Crystal	Symmetry	System	Method	Remark	Result
pyridine adsorbed on bare α-quartz SiO2(0001), closed by siloxane bridges	-	coverage 0.70 per nm², intact	RPA+rSE@PBEsol//r2SCAN+rVV10	not checked against measurements	adsorption energy (negative if bound) -0.33 eV
RuSi	Pm-3m	B bound to the Ru vacancy, B next to 2 Si and 4 Ru, host Si displaced off the lattice sites, including the vacancy's formation, B taken from B2H6 with release of H2, removed Ru referred to the pure element	PBEsol on rescaled r2SCAN geometries	not checked against measurements	solution energy (without zero-point energy) 4.07 eV; solution energy (with zero-point energy from r2SCAN) 3.76 eV
(10-10) face of AlN whose topmost Al atoms each carry one NH2 and whose topmost N atoms each carry one H	-	band of the N-H stretch of hydrogen-bonded NH bonded to three Al (one mode per cell) at the reacting site after the step N-H* + SiMe3(NMe2) → N-SiMe3* + HNMe2, 0.9 nm² cell	GGA-PBEsol	the product may have lower forms	harmonic wavenumber 3060 cm-1
excess hydrogen atom in a-Ti60Ni40	-	in one cell, at the most stable site, with nearby atoms Ti 1.88, Ti 1.90, Ti 1.92, Ti 1.93 Å away, without zero-point energy	RPBE on rescaled r2SCAN geometries	the same calculation in r2SCAN missed its lab check on diffusion barriers; a learned potential made the glass	solution energy at the most stable site (per atom, from H2 gas) -0.55 eV